Computed values

We ran r2SCAN+D3(BJ) on aluminum thiophosphate [I222] and found that its energy relative to the P-42c structure is 7.54 meV/atom.